Computed values

zero-bias junction of w-Al₀.₆₇Sc₀.₃₃N(0001) with Ti-terminated TiN(111) on both sides, 8 cation planes thick, ordered alloy with zigzag chains of the rarer cation, rock-salt TiN strained to fit the film, abrupt single-domain model, with Mo in place of the metal of the electrode's first plane at its top interface by TASK on r2SCAN+rVV10 geometries (remark: not checked against measurements; the electrode is strained by up to 5.6%; an electrode reconstructed; such voltages were far off in lab checks, mostly with the wrong sign) → V_built-in (top-electrode minus bottom-electrode electron barrier, zero electric displacement) 0.14 V
a shorted capacitor of wurtzite Al0.67Sc0.33N (0001) between Pt(111) electrodes, 8 cation planes thick, ordered alloy with zigzag chains of the rarer cation, fcc Pt strained to fit the film, abrupt single-domain model, with Nb in place of the metal of the electrode's first plane at its top interface by LDA on r2SCAN+rVV10 geometries (remark: not checked against measurements; an electrode reconstructed; such voltages were far off in lab checks, mostly with the wrong sign) → V_built-in (top-electrode minus bottom-electrode electron barrier, zero electric displacement) -0.71 V
(001)-oriented polar orthorhombic Hf₀.₅Zr₀.₅O₂ (space group Pca2_1) between short-circuited titanium-terminated TiN(111) electrodes, 8 cation planes thick, ordered alloy, rock-salt TiN strained to fit the film, abrupt single-domain model, polarization counted from cubic fluorite, with 1/2 O removed and 1/2 F added for each outermost cation at its top interface by r2SCAN+rVV10 (remark: not checked against measurements; such voltages were far off in lab checks, mostly with the wrong sign) → V_built-in (top-electrode minus bottom-electrode electron barrier, zero electric displacement) 0.20 V
a shorted capacitor of wurtzite Al0.67Sc0.33N (0001) between Ru(0001) electrodes, 8 cation planes thick, ordered alloy with zigzag chains of the rarer cation, hcp Ru strained to fit the film, abrupt single-domain model, with 2/3 N added for each outermost cation at its top interface by r2SCAN+rVV10 (remark: not checked against measurements; such voltages were far off in lab checks, mostly with the wrong sign) → V_built-in (top-electrode minus bottom-electrode electron barrier, zero electric displacement) 0.75 V